1. Pt on Si's site near the interface of pseudomorphic Si0.75Ge0.25 on Si(001), 1.9 Å into the Si from interface 1, at a site bonded to 4 Si: HISS (remark: one site in one model; one charge is only metastable) Fermi level position above the Si0.75Ge0.25 VBM where the stable charge state changes between +2 and +1 -0.19 eV, Fermi level position above the Si0.75Ge0.25 VBM where the stable charge state changes between -1 and -2 1.20 eV
2. platinum on the silicon site near the interface of HfO2/SiO2 on Si0.75Ge0.25(001) strained to silicon, 3.1 Å into the Si0.75Ge0.25 from interface 1, the upper (001) face of Si0.75Ge0.25 against SiO2: r2SCAN (remark: one site in one model; one charge is only metastable) Fermi level position above the Si0.75Ge0.25 VBM where the stable charge state changes between -1 and -2 0.65 eV